BaEuInNbO6 (F-43m)
functional: HSE06
calculated E_gap: 2.83 eV

FePd2 (P-3m1)
functional: r2SCAN
formation energy from the elements: -0.11 eV per atom